Simulation summary

r2SCAN-D4/SMD//B3LYP-D4 with 12 explicit outer waters predicts that the reaction [Al(C6H4O2)(H2O)4]⁺ + C6H4O2²⁻ ⇌ [Al(C6H4O2)2(H2O)2]⁻ + 2 H2O in aqueous solution (ligand, in any protonation state: catecholate) (remark: the same calculation in ωB97M-V/SMD missed its lab check; the method's mean absolute error on like measurements is 1.9 log units) has a base-10 logarithm of the binding constant K at 25 °C of 13.7.

ωB97M-V/SMD//B3LYP-D4 with 12 explicit outer waters plus a DLPNO-CCSD(T) correction found without them predicts that [Pt(H2O)4]²⁺ + NH2OH ⇌ [Pt(NH2OH)(H2O)3]²⁺ + H2O in water (ligand, in any protonation state: hydroxylamine) (remark: the same calculation in ωB97M-V/SMD missed its lab check; the method's mean absolute error on like measurements is 2.3 log units) has a base-10 logarithm of the binding constant K at 25 °C of 12.7.

DLPNO-CCSD(T)/CBS//B3LYP-D4 plus ωB97M-V/SMD solvation with no outer waters predicts that the aqueous equilibrium [Au(NH3)(H2O)3]³⁺ + NH3 ⇌ [Au(NH3)2(H2O)2]³⁺ + H2O (remark: the same calculation in ωB97M-V/SMD missed its lab check; the method's mean absolute error on like measurements is 9.5 log units) has a base-10 logarithm of the binding constant K at 25 °C of 21.2.

LC-ωPBE-D3(BJ)/SMD//B3LYP-D4 with no outer waters gives the binding of H2P2O7²⁻ to [Ni(H2O)6]²⁺ yielding [Ni(H2P2O7)(H2O)5] + H2O in aqueous solution (ligand, in any protonation state: pyrophosphate) (remark: the same calculation in ωB97M-V/SMD missed its lab check; the method's mean absolute error on like measurements is 8.8 log units) a base-10 logarithm of the binding constant K at 25 °C of 11.9.

DLPNO-CCSD(T)/CBS//B3LYP-D4 plus ωB97M-V/SMD solvation with no outer waters gives the aqueous equilibrium [Ga(H2O)6]³⁺ + CH2N5⁻ ⇌ [Ga(CH3N5)(OH)(H2O)4]²⁺ + H2O (ligand, in any protonation state: 5-aminotetrazolate) (remark: the same calculation in ωB97M-V/SMD missed its lab check; the method's mean absolute error on like measurements is 9.5 log units) a base-10 logarithm of the binding constant K at 25 °C of 14.3.

r2SCAN-D4/SMD//B3LYP-D4 with 12 explicit outer waters predicts that the aqueous equilibrium [Sc(H2O)7]³⁺ + Cl⁻ ⇌ [ScCl(H2O)7]²⁺ (remark: the same calculation in ωB97M-V/SMD missed its lab check; the method's mean absolute error on like measurements is 1.9 log units) has a base-10 logarithm of the binding constant K at 25 °C of -4.8.

r2SCAN-D4/SMD//B3LYP-D4 with 12 explicit outer waters predicts that the aqueous equilibrium [Au(H2O)2]⁺ + SO3²⁻ ⇌ [Au(SO3)(H2O)]⁻ + H2O (ligand, in any protonation state: sulfite) (remark: the same calculation in ωB97M-V/SMD missed its lab check; the method's mean absolute error on like measurements is 1.9 log units) has a base-10 logarithm of the binding constant K at 25 °C of 19.5.

PBE0-D3(BJ)/SMD//B3LYP-D4 with 12 explicit outer waters predicts that the aqueous-phase displacement of H2O from the [VF(H2O)5]²⁺ ion by F⁻ to form [VF2(H2O)4]⁺ (remark: the same calculation in ωB97M-V/SMD missed its lab check; the method's mean absolute error on like measurements is 2.2 log units) has a base-10 logarithm of the binding constant K at 25 °C of 5.8.

PBE0-D3(BJ)/SMD//B3LYP-D4 with no outer waters predicts that [Fe(H2O)6]³⁺ + C3H3NS ⇌ [Fe(C3H3NS)(H2O)5]³⁺ + H2O in water (ligand, in any protonation state: thiazole) (remark: the same calculation in ωB97M-V/SMD missed its lab check; the method's mean absolute error on like measurements is 8.8 log units) has a base-10 logarithm of the binding constant K at 25 °C of 2.0.

LC-ωPBE-D3(BJ)/SMD//B3LYP-D4 with no outer waters predicts that the formation of [CrCl5(H2O)]²⁻ from [CrCl4(H2O)2]⁻ and Cl⁻ with loss of H2O in aqueous solution (remark: the same calculation in ωB97M-V/SMD missed its lab check; the method's mean absolute error on like measurements is 8.8 log units) has a base-10 logarithm of the binding constant K at 25 °C of 0.5.

PBE0-D3(BJ)/SMD//B3LYP-D4 with 12 explicit outer waters gives the binding of C4H2O4²⁻ to [Ga(H2O)6]³⁺ in water to give [Ga(C4H2O4)(H2O)4]⁺ and 2 H2O (ligand, in any protonation state: maleate) (remark: the same calculation in ωB97M-V/SMD missed its lab check; the method's mean absolute error on like measurements is 2.2 log units) a base-10 logarithm of the binding constant K at 25 °C of 9.4.

r2SCAN-D4/SMD//B3LYP-D4 with 12 explicit outer waters predicts that the aqueous equilibrium [Y(H2O)8]³⁺ + C2H4O7P2⁴⁻ ⇌ [Y(C2H5O7P2)(OH)(H2O)6]⁻ + H2O (ligand, in any protonation state: 1-hydroxyethane-1,1-diphosphonate) (remark: the same calculation in ωB97M-V/SMD missed its lab check; the method's mean absolute error on like measurements is 1.9 log units) has a base-10 logarithm of the binding constant K at 25 °C of 15.4.

r2SCAN-D4/SMD//B3LYP-D4 with no outer waters gives the binding of the H2PO4⁻ anion to [Sn(H2O)5]²⁺ yielding [Sn(H2PO4)(H2O)4]⁺ + H2O in water (ligand, in any protonation state: phosphate) (remark: the same calculation in ωB97M-V/SMD missed its lab check; the method's mean absolute error on like measurements is 8.8 log units) a base-10 logarithm of the binding constant K at 25 °C of 8.3.

LC-ωPBE-D3(BJ)/SMD//B3LYP-D4 with no outer waters gives the aqueous equilibrium [Ga(H2O)6]³⁺ + Cl⁻ ⇌ [GaCl(H2O)5]²⁺ + H2O (remark: the same calculation in ωB97M-V/SMD missed its lab check; the method's mean absolute error on like measurements is 8.8 log units) a base-10 logarithm of the binding constant K at 25 °C of 12.3.

r2SCAN-D4/SMD//B3LYP-D4 with no outer waters gives the formation of [IrCl5(H2O)]²⁻ from [IrCl4(H2O)2]⁻ and Cl⁻ with loss of H2O in aqueous solution (remark: the same calculation in ωB97M-V/SMD missed its lab check; the method's mean absolute error on like measurements is 8.8 log units) a base-10 logarithm of the binding constant K at 25 °C of 4.0.

PBE0-D3(BJ)/SMD//B3LYP-D4 with no outer waters predicts that the binding of C4H4O4²⁻ to [Co(H2O)6]²⁺ yielding [Co(C4H4O4)(H2O)5] + H2O in aqueous solution (ligand, in any protonation state: succinate) (remark: the same calculation in ωB97M-V/SMD missed its lab check; the method's mean absolute error on like measurements is 8.8 log units) has a base-10 logarithm of the binding constant K at 25 °C of 13.5.

DLPNO-CCSD(T)/CBS//B3LYP-D4 plus ωB97M-V/SMD solvation with no outer waters gives the ligand substitution [Hg(NH3)3(H2O)2]²⁺ + NH3 ⇄ [Hg(NH3)4]²⁺ + 2 H2O in aqueous medium (remark: the same calculation in ωB97M-V/SMD missed its lab check; the method's mean absolute error on like measurements is 9.5 log units) a base-10 logarithm of the binding constant K at 25 °C of 5.2.

LC-ωPBE-D3(BJ)/SMD//B3LYP-D4 with no outer waters gives the binding of C4H4O6²⁻ to [Ga(H2O)6]³⁺ in water to give [Ga(C4H4O6)(H2O)4]⁺ and 2 H2O (ligand, in any protonation state: L-tartrate) (remark: the same calculation in ωB97M-V/SMD missed its lab check; the method's mean absolute error on like measurements is 8.8 log units) a base-10 logarithm of the binding constant K at 25 °C of 20.3.

r2SCAN-D4/SMD//B3LYP-D4 with no outer waters predicts that the aqueous equilibrium [Fe(H2O)6]³⁺ + P2O7⁴⁻ ⇌ [Fe(HP2O7)(OH)(H2O)3]⁻ + 2 H2O (ligand, in any protonation state: pyrophosphate) (remark: the same calculation in ωB97M-V/SMD missed its lab check; the method's mean absolute error on like measurements is 8.8 log units) has a base-10 logarithm of the binding constant K at 25 °C of 53.5.

r2SCAN-D4/SMD//B3LYP-D4 with no outer waters predicts that the aqueous-phase ligand exchange [Ni(C6H4O2)(H2O)4] + C6H4O2²⁻ → [Ni(C6H4O2)2(H2O)2]²⁻ + 2 H2O (ligand, in any protonation state: catecholate) (remark: the same calculation in ωB97M-V/SMD missed its lab check; the method's mean absolute error on like measurements is 8.8 log units; a structure keeps a stray imaginary mode) has a base-10 logarithm of the binding constant K at 25 °C of 16.1.

ωB97M-V/C-PCM//B3LYP-D4 with no outer waters predicts that the aqueous equilibrium [Au(H2O)2]⁺ + S2O3²⁻ ⇌ [Au(S2O3)(H2O)]⁻ + H2O (ligand, in any protonation state: thiosulfate) (remark: the same calculation in ωB97M-V/SMD missed its lab check) has a base-10 logarithm of the binding constant K at 25 °C of 26.9.

DLPNO-CCSD(T)/CBS//B3LYP-D4 plus ωB97M-V/SMD solvation with no outer waters predicts that the ligand substitution [Sn(H2O)5]²⁺ + C3H4N2 ⇄ [Sn(C3H4N2)(H2O)3]²⁺ + 2 H2O in aqueous medium (ligand, in any protonation state: imidazole) (remark: the same calculation in ωB97M-V/SMD missed its lab check; the method's mean absolute error on like measurements is 9.5 log units) has a base-10 logarithm of the binding constant K at 25 °C of 6.6.

PBE0-D3(BJ)/SMD//B3LYP-D4 with no outer waters gives the aqueous equilibrium [Cu(H2O)6]²⁺ + C3H3NS ⇌ [Cu(C3H3NS)(H2O)5]²⁺ + H2O (ligand, in any protonation state: thiazole) (remark: the same calculation in ωB97M-V/SMD missed its lab check; the method's mean absolute error on like measurements is 8.8 log units) a base-10 logarithm of the binding constant K at 25 °C of 3.3.

ωB97M-V/SMD//B3LYP-D4 with 12 explicit outer waters predicts that the formation of [Zn(C2H4NO2)(H2O)4]⁺ from [Zn(H2O)6]²⁺ and C2H4NO2⁻ with release of 2 H2O in aqueous solution (ligand, in any protonation state: glycinate) (remark: this method missed its lab check; the method's mean absolute error on like measurements is 1.8 log units) has a base-10 logarithm of the binding constant K at 25 °C of 7.5 and a standard reaction Gibbs energy at 25 °C of -42.7 kJ/mol.

LC-ωPBE-D3(BJ)/SMD//B3LYP-D4 with no outer waters predicts that the formation of [Ni(C6H12NO4)(H2O)2]⁺ from [Ni(H2O)6]²⁺ and C6H12NO4⁻ with release of 4 H2O in aqueous solution (ligand, in any protonation state: bicinate) (remark: the same calculation in ωB97M-V/SMD missed its lab check; the method's mean absolute error on like measurements is 8.8 log units) has a base-10 logarithm of the binding constant K at 25 °C of 21.3.

r2SCAN-D4/SMD//B3LYP-D4 with 12 explicit outer waters gives the aqueous-phase displacement of H2O from the [Mn(H2O)6]²⁺ ion by F⁻ to form [MnF(H2O)5]⁺ (remark: the same calculation in ωB97M-V/SMD missed its lab check; the method's mean absolute error on like measurements is 1.9 log units) a base-10 logarithm of the binding constant K at 25 °C of 2.2.

r2SCAN-D4/SMD//B3LYP-D4 with no outer waters predicts that the complexation reaction [SnF4(H2O)2] + F⁻ ⇌ [SnF5(H2O)]⁻ + H2O in aqueous solution (remark: the same calculation in ωB97M-V/SMD missed its lab check; the method's mean absolute error on like measurements is 8.8 log units) has a base-10 logarithm of the binding constant K at 25 °C of 21.8.

r2SCAN-D4/SMD//B3LYP-D4 with 12 explicit outer waters predicts that the reaction of aqueous [Ge(H2O)4]2+ with Cl- to form [GeCl(H2O)2]+ and 2 H2O (remark: the same calculation in ωB97M-V/SMD missed its lab check; the method's mean absolute error on like measurements is 1.9 log units) has a base-10 logarithm of the binding constant K at 25 °C of 3.7.

ωB97M-V/SMD//B3LYP-D4 with 12 explicit outer waters predicts that the aqueous complexation reaction [Ga(H2O)6]³⁺ + C2H4NO2⁻ = [Ga(C2H4NO2)(H2O)4]²⁺ + 2 H2O (ligand, in any protonation state: glycinate) (remark: this method missed its lab check; the method's mean absolute error on like measurements is 1.8 log units) has a base-10 logarithm of the binding constant K at 25 °C of 9.1 and a standard reaction Gibbs energy at 25 °C of -52.2 kJ/mol.

DLPNO-CCSD(T)/CBS//B3LYP-D4 plus ωB97M-V/SMD solvation with no outer waters predicts that the aqueous equilibrium [Sn(H2O)5]²⁺ + NH2OH ⇌ [Sn(NH2OH)(H2O)5]²⁺ (ligand, in any protonation state: hydroxylamine) (remark: the same calculation in ωB97M-V/SMD missed its lab check; the method's mean absolute error on like measurements is 9.5 log units) has a base-10 logarithm of the binding constant K at 25 °C of 3.3.

ωB97M-V/C-PCM//B3LYP-D4 with no outer waters gives the binding of the CN⁻ anion to [Fe(H2O)6]²⁺ yielding [Fe(CN)(H2O)5]⁺ + H2O in water (ligand, in any protonation state: cyanide) (remark: the same calculation in ωB97M-V/SMD missed its lab check) a base-10 logarithm of the binding constant K at 25 °C of 9.3.

LC-ωPBE-D3(BJ)/SMD//B3LYP-D4 with no outer waters predicts that the binding of the H2PO4⁻ anion to [Ba(H2O)9]²⁺ yielding [Ba(H2PO4)(H2O)8]⁺ + H2O in water (ligand, in any protonation state: phosphate) (remark: the same calculation in ωB97M-V/SMD missed its lab check; the method's mean absolute error on like measurements is 8.8 log units) has a base-10 logarithm of the binding constant K at 25 °C of 0.6.